Calculated properties

## potassium hexacyanoplatinate(IV) (K₂Pt(CN)₆) in P-31m, no. 162, electrons
HSE06+SOC results
remark: The electrons are so heavy that they may hop rather than move in bands, which the calculation assumes
Seebeck coefficient S at T = 900 K and doping concentration 1e+18 cm⁻³: -799 μV K⁻¹
Seebeck coefficient S at T = 900 K and doping concentration 1e+19 cm⁻³: -600 μV K⁻¹
Seebeck coefficient S at T = 900 K and doping concentration 1e+20 cm⁻³: -401 μV K⁻¹
Seebeck coefficient S at T = 900 K and doping concentration 1e+21 cm⁻³: -197 μV K⁻¹

## Sr2TiO3F2 in P4/nmm, holes
r2SCAN+SOC results
Seebeck coefficient S at T = 900 K and doping concentration 1e+18 cm⁻³: 690 μV K⁻¹
Seebeck coefficient S at T = 900 K and doping concentration 1e+19 cm⁻³: 491 μV K⁻¹
Seebeck coefficient S at T = 900 K and doping concentration 1e+20 cm⁻³: 293 μV K⁻¹
Seebeck coefficient S at T = 900 K and doping concentration 1e+21 cm⁻³: 102 μV K⁻¹